Simulation summary

Q: What does HSEsol give for HgMgCs2F6 (Fm-3m, #225)?
A: The calculated band gap is 5.09 eV.